Simulation summary

Compound; Functional; Remark; Work of separation per unit area [J/m2]
Σ85 (13 1 0)[001] symmetric tilt grain boundary in bcc W; RPBE; not checked against measurements; 6.05